tetragonal strontium tungsten oxide, +1.6% axial strain along [110] at fixed cross-section
functional: SCAN0
calculated minimum direct band gap: 7.087 eV